Benchmark for Y2FeC4 (Ibam)

### Band gap
| source | value | notes |
|---|---|---|
| DFT (PBE) | 0.00 eV | calculated |
| r2SCAN+rVV10 | 0.00 eV | calculated |
| DFT (r2SCAN) | 0.00 eV | calculated |
| experiment | 0 eV | a metal, no gap |